Simulation summary

DFT-PBEsol gives Al3As2P (space group #119) a hole effective mass mh* harmonically averaged over directions of 0.266 m_0, a shear modulus (VRH average) of 41.69 GPa, a Hill-averaged Young's modulus of 106.0 GPa, an elastic constant C11 of 141.2 GPa and an elastic constant C12 of 32.32 GPa.
r²SCAN+D3(BJ) gives Bi2S2Te (space group #12) a hole effective mass mh* harmonically averaged over directions of 0.942 m_0.
rev-vdW-DF2 gives P2SrZn2 (space group #164) a hole effective mass mh* harmonically averaged over directions of 0.195 m_0.
MGGAC predicts that AsCdRb (space group #129) has a hole effective mass mh* harmonically averaged over directions of 0.519 m_0.
DFT-r2SCAN predicts that O5PbTi2 (space group #5) (remark: doubtful) has a hole effective mass mh* harmonically averaged over directions of 2.143 m_0.
DFT-PBEsol gives Ag3BrSe3Te (space group #160) a hole effective mass mh* harmonically averaged over directions of 0.758 m_0, an elastic constant C11 of 57.40 GPa, an elastic constant C12 of 32.67 GPa, an elastic constant C13 of 30.15 GPa, an elastic constant C33 of 46.24 GPa and an elastic constant C44 of 1.64 GPa.
LAK gives CdCsLiSe2 (space group #119) a hole effective mass mh* harmonically averaged over directions of 0.752 m_0.
TASK predicts that BaSrTe4Ti (space group #11) has a hole effective mass mh* harmonically averaged over directions of 0.627 m_0.
HLE16 gives NbO10V3 (space group #1) (remark: doubtful) a hole effective mass mh* harmonically averaged over directions of 7.549 m_0.
TASK gives AuGaS2 (space group #121) a hole effective mass mh* harmonically averaged over directions of 0.663 m_0.
DFT-r2SCAN predicts that MgGa2GeN4 (space group I-4) has a hole effective mass mh* harmonically averaged over directions of 0.524 m_0.
DFT-PBEsol predicts that Cs2I4Mg (space group #139) (remark: doubtful: two programs disagree under PBEsol) has a hole effective mass mh* harmonically averaged over directions of 1.112 m_0.
MGGAC predicts that CsLiSe (space group P-6m2) (remark: doubtful) has a hole effective mass mh* harmonically averaged over directions of 1.290 m_0.
DFT (LDA) predicts that Zn2SnSiAsP3 (space group P1) has a hole effective mass mh* harmonically averaged over directions of 0.214 m_0.
DFT-r2SCAN gives C3Si2Zr (space group #119) (remark: doubtful) a hole effective mass mh* harmonically averaged over directions of 0.624 m_0.
DFT-r2SCAN gives Cd2Pb3S5 (space group #166) a hole effective mass mh* harmonically averaged over directions of 0.576 m_0.
r²SCAN+D3(BJ) gives ordered BiOBr0.5I0.5 (space group #99) a hole effective mass mh* harmonically averaged over directions of 0.690 m_0.
DFT (LDA) gives BCu2InSe4 (space group #82) a hole effective mass mh* harmonically averaged over directions of 0.184 m_0.
DFT-PBEsol predicts that Na2S4SnTh (space group #10) has a hole effective mass mh* harmonically averaged over directions of 0.755 m_0, a shear modulus (VRH average) of 23.73 GPa, a Hill-averaged Young's modulus of 59.80 GPa, a Poisson's ratio from the Hill-averaged bulk and shear moduli of 0.260 and a polycrystalline P-wave velocity of 4.013 km/s.
r²SCAN+rVV10 gives Ni4SnSiO8 (space group F-43m) a hole effective mass mh* harmonically averaged over directions of 1.755 m_0, a maximum site-projected spin moment of 1.668 Bohr magnetons and an excess enthalpy over a mechanical mixture of Fd-3m Ni2SiO4 and Fd-3m Ni2SnO4 of 22.08 meV/atom.
DFT-PBEsol gives Fr2AsOCl3F2 (space group Cm) (remark: doubtful) a hole effective mass mh* harmonically averaged over directions of 4.947 m_0.
WC gives MgO8P2Sn (space group #12) (remark: doubtful) a hole effective mass mh* harmonically averaged over directions of 1.998 m_0.
rev-vdW-DF2 predicts that BiOS2Sc (space group #46) has a hole effective mass mh* harmonically averaged over directions of 1.479 m_0.
mBEEF gives Ca2SbBr (space group R-3m) a hole effective mass mh* harmonically averaged over directions of 0.586 m_0.